r2SCAN ΔSCF on r2SCAN+rVV10 geometries predicts that a C atom (in C2H5Ga; bonded to 2 H, C and Ga) of the adsorbed product of the step O-H* + O-GaEt2* → (O)2GaEt* + C2H6 (earlier: GaEt3 binds at O-H and loses Et as C2H6) on (010) β-Ga₂O₃ hydroxylated to 5.8 bridging and 5.8 terminal OH/nm² (coverage 0.73 per nm²) (remark: its lab check passed, but had no case like this; the product may have lower forms) has a C 1s core ionization energy (relative to the vacuum level of the surface with no adsorbate, calibrated using one experimental peak) of 288.58 eV.
r2SCAN+rVV10 predicts that the reaction Hf(NMe2)3* + F* + HNMe2(g) → Hf(NMe2)4* + HF(g) at a top Hf atom (originally bonded to 6 F) on a-HfOF₂ (1.39 nm² cell) (remark: not checked against measurements; one site of one small amorphous model) has a reaction energy of the ligand's uptake of 1.59 eV.
rev-vdW-DF2 predicts that the reaction Al(N(CH3)2)I2* → Al(N(CH3)2)I* + I* on Al/Cu-terminated θ-CuAl2(101) (remark: this method puts whole depositions too far uphill) has a ΔE of reaction with adsorbates at infinite separation of -0.01 eV.
ωB97X-D3(BJ) gives the bimolecular gas-phase exchange GaH₂(CH₃) + AlH₃ → GaH₃ + AlH₂(CH₃) a length of the reacting Ga–C bond in the first reactant of 1.96 Å, a Ga-C Mayer BO (reacting bond, reactant 1) of 1.04, a first reactant's Hirshfeld charge on gallium of 0.43 e, an Al–H interatomic distance for the bond undergoing reaction in the second reactant of 1.59 Å, a Mayer bond order (MBO) of the reactive Al–H bond in the second reactant of 0.95 and a Hirshfeld (stockholder) charge of aluminum in the second reactant of 0.49 e.
hybrid DFT (HSE06) predicts that the aluminum-fluorine pair (Al_Hf–F_O) in HfZrO₄ (#7) (polar orthorhombic phase, Hf and Zr in alternate (001) planes, charge +1, spin 1/2, on the O site with 2 Hf and 1 Zr at a mean 2.11 Å, about C1 symmetry, nucleus: O with 2 Zr at 2.04 to 2.16 Å and 1 Hf at 2.05 Å, 2.7 Å from the atom with the most spin) (remark: a lower, rearranged state exists) has a net p-electron spin within the atom's projector augmented-wave sphere of 0.035 electrons.
r2SCAN+rVV10 predicts that a top Y atom (originally bonded to 5 O) carrying 3 Cl and 2 PEt3 (the surface has 3 H on its O atoms) on pristine bixbyite Y₂O₃(111) surface (1.94 nm² cell) (remark: a state may be metastable) has an atomic charge of Y from Bader analysis of 2.15 e, a summed ligand Bader charge of -2.37 e, an outward shift of the Y atom of 1.59 Å, a length of the shortest bond between Y and a surface atom of 2.12 Å and a remaining surface coordination of the Y atom, ligands excluded of 2.
PBEsol ΔSCF on r2SCAN+rVV10 geometries gives a surface Cu atom (bonded to 9 Cu, and to N of the adsorbate; 0.2 Å above the adsorbate-free surface's top heavy atom) beside intact adsorbed (3-dimethylaminopropyl)dimethylindium on uncovered (111) face of copper (coverage 1.14 per nm²) (remark: its lab check passed, but had no case like this; partly dissociated, with a bond stretched by over 18%; at best metastable, as a reacted form is lower) a binding energy of the Cu 2p3/2 photoemission line (zero at the Fermi level, calibrated using one measured line) of 932.41 eV and a ΔBE(Cu 2p3/2) vs. the substrate peak of -0.40 eV.
optB86b-vdW on r2SCAN geometries predicts that gold on the carbon site (Au_C) in WC (#187) (rich limits set by the pure elements or spontaneous vacancies, ignoring other compounds) (remark: not checked against measurements) has a dissolution energy of Au from bulk Au (W-rich) of 9.18 eV and a dissolution energy of Au from bulk Au (C-rich) of 9.67 eV.
DFT (r2SCAN) predicts that an In atom (neighbours O at 2.09, 2.14, 2.14, 2.17 and 2.26 Å; nearest metal Ga at 3.07 Å; 6.3 Å from the defect) at an O vacancy holding one H (charge 0; as H on metal; the missing O was bonded to 2 In and 2 Ga; nearest metals Ga at 1.8 Å, In at 2.0 Å, In at 2.3 Å, Ga at 2.5 Å and Ga at 3.7 Å) in amorphous InGaO_x (In/Ga = 1/2) (remark: a learned potential made the glass; it may ionize in a larger cell; this form is never the stable one in HSE06) has a l = 0 component of the spin population in the atom's PAW augmentation sphere of 0.002 electrons, an α minus β p-electron population in the atom's PAW sphere of 0.000 electrons and a net spin of d character in the atom's projector augmented-wave sphere of 0.000 electrons.
HSE06 on r2SCAN geometries predicts that an In atom (bonded to 5 O at 2.06 to 2.29 Å) in amorphous InGaO_x (In/Ga = 1/1) (defect-free, quenched sample 8) (remark: such values missed their lab check, which had only other elements; a learned potential made the glass) has a quadrupole coupling constant C_Q of ¹¹⁵In of -166 MHz.
dielectric-dependent range-separated hybrid r2SCAN predicts that Bi_BV_N centre in freestanding single-layer hexagonal BN (remark: the conduction band edge is a weakly bound state; such values missed their lab check) has a transition level ε(+/0) measured down from the CBM of 4.82 eV and a transition level ε(0/−) measured down from the CBM of 2.65 eV.
ωB97X-D3(BJ) predicts that the silyl-transfer reaction ReCl₅ + SiHCl₃ → Re(SiCl₃)Cl₄ + HCl in the gas phase (remark: an atom bridges the metal and another atom in the product) has an entropy change of the reaction at 298 K and 1 bar of -14.1 J/(mol K) and a ΔZPVE from reactants to products of -6.2 kJ/mol.
DFT (r2SCAN) gives an O atom (bonded to 2 In and 1 Ga; 2.63 Å from the defect) at an O vacancy with two H 2.1 and 4.1 Å away (charge +2; as one H on metal and a hydroxyl; the missing O was bonded to 1 In and 2 Ga; the metals nearest to the vacant site are Ga at 2.4 Å, In at 2.5 Å, Ga at 2.6 Å, In at 3.2 Å and In at 3.3 Å) in amorphous In-Ga-Zn oxide (In:Ga:Zn = 3:2:1) (remark: not checked against measurements; a learned potential made the glass; without the cell's charged background, about 0.2 eV higher per unit of positive charge; with the core hole its sign may differ) an initial-state oxygen 1s core-electron binding energy minus its mean value in the film without defects of 0.19 eV and an O 1s binding energy shift in the initial-state approximation, relative to the same atom without the defect of 0.63 eV.
optB86b-vdW on r2SCAN geometries gives tantalum diffusion via vacancies in HfC (#225) (on Hf's site, paired with a vacancy of Hf) (remark: the same calculation in r2SCAN missed its lab check) an activation energy of diffusion at a fixed vacancy concentration of 6.14 eV.
PBEsol on r2SCAN geometries predicts that yttrium diffusion via vacancies in IrAl (#221) (on Al's site, paired with a vacancy of Al) (remark: not checked against measurements) has an Eb(solute–vacancy), with Eb > 0 for attraction of 0.04 eV.
RPBE on rescaled rev-vdW-DF2 geometries predicts that the surface-bound F atom on a slab of CoSi(100) with Co and Si in the top layer (1.3 F atoms/nm², most stable site) (remark: the same calculation in rev-vdW-DF2 missed its lab check on pure metals; the clean slab may be magnetic) has a reaction energy of HF(g) → F* + ½ H₂(g), negative if exothermic of -0.99 eV.
r2SCAN on r2SCAN+rVV10 geometries predicts that a C atom (in C4H12NSi; bonded to 3 H and Si) of reacted SiMe3(NMe2) (split into C4H12NSi (on Ta), CH2 (on Ta) and H (on Ta)) on bare θ-TaN(0001), ending in Ta (coverage 1.12 per nm²) (remark: the surface is metastable, as it has a lower form; other products may be lower) has a Bader charge on C in the ground state of -0.73 e, a Bader charge on C in the core-hole state, including the charge of the hole of -1.39 e and an extra electrons in the adsorbate's Bader volumes with the core hole relative to the ground state (overestimate of charge transfer) of 0.65.
r2SCAN+rVV10 gives one N2 molecule in Zr₂Al₂O₇ (amorphous) (at one cell's bottleneck, centred 1.51 Å from the nearest atom of the undisturbed glass, closest contact N to O 2.17 Å) (remark: not checked against measurements; a learned potential made the glass; bonds of the glass change; for the intact gas, which may also react with the glass; the gas is partly an ion, which semilocal DFT favours; a lower path may be missing) an energy barrier for permeation from the gas phase to the highest saddle point on the most favourable path through the glass of 5.72 eV, an activation energy for diffusion, from the most stable site to the top of the easiest path through the glass of 3.90 eV and a ΔZPE (permeation barrier) of 0.09 eV.
PBEsol on r2SCAN geometries gives cadmium on the nickel site (Cd_Ni) in Ni₃Si (#221) (rich limits set by the pure elements or spontaneous vacancies, ignoring other compounds) (remark: not checked against measurements) a dissolution energy of Cd from bulk Cd (Ni-rich) of 2.05 eV and a dissolution energy of Cd from bulk Cd (Si-rich) of 1.34 eV.
DFT-PBEsol gives the band of the symmetric Si-C stretch of CH3 bonded to Si (mixed with the symmetric Si-O stretch of O bonded to two Si; one mode per cell) at the reacting site before the step O-SiMe3* + GaMe3 → O-GaMe2* + SiMe4 (earlier: SiMe3(NMe2) binds at O-H and loses NMe2 as HNMe2) on hydroxylated (101) face of α-cristobalite SiO₂ with 4.9 OH nm⁻² present as single silanols (1.6 nm² cell) an average length of the stretching bonds of 1.864 Å.
RPBE ΔSCF on r2SCAN+rVV10 geometries predicts that a surface W atom (bonded to 10 W, and to Ti of the adsorbate; level with the adsorbate-free surface's top heavy atom) beside the adsorbed product of the step TiCl4 → TiCl3* + Cl* on uncovered (110) face of tungsten (coverage 0.88 per nm²) (remark: its lab check passed, but had no case like this; the product may have lower forms) has a binding energy of the W 4f7/2 photoemission line (zero at the Fermi level, calibrated using one measured line) of 30.95 eV and a ΔBE(W 4f7/2) vs. the substrate peak of -0.44 eV.
DFT (r2SCAN) predicts that a substitutional strontium atom (Sr_Ge) in diamond-cubic Ge (#227) (charge -2, Sr relaxed off the site, like an interstitial beside a vacancy) (remark: rough, as an atom is too loosely held to be harmonic) has a longitudinal force constant between Sr and each of the 3 nearest Ge atoms neighboring it or its starting site of 4.5 eV/Å² and a Sr–Ge stretching force constant for the 4th nearest Ge among the neighbors of Sr and of its initial site of 4.1 eV/Å².
LAK on r2SCAN geometries gives an O atom (bonded to 1 In and 3 Ga; to 1 In and 2 Ga without the defect; 2.85 Å from the defect) at interstitial H (charge -1; as H on metal; nearest metals Ga at 1.5 Å, In at 2.5 Å, Ga at 2.6 Å, Ga at 3.1 Å and In at 3.4 Å) in amorphous InGaO_x (In/Ga = 2/1) (remark: such values missed their lab check; a learned potential made the glass; usually not the lowest form at this charge; includes a lasting rearrangement of the glass) a nuclear quadrupole coupling constant C_Q of ¹⁷O of 3.68 MHz.
DFT (r2SCAN) predicts that B1-phase Al₀.₇₅Sc₀.₂₅N with Zn occupying 8.33% and Ti occupying 8.33% of cation sites (stress-free, one quasi-random Al28Sc12Ti4Zn4N48 cell) (remark: not checked against measurements) has an a-axis lattice parameter of 4.215 Å.